DFT results

| compound | symmetry | theory | saturation magnetic polarisation J$_{s}$ [T] | spin polarization of the density of states at the Fermi level [%] |
|---|---|---|---|---|
| Ba$_{4}$ScRe$_{2}$O$_{12}$ | R$\bar{3}$m | r2SCAN meta-GGA | 0.044 | 94 |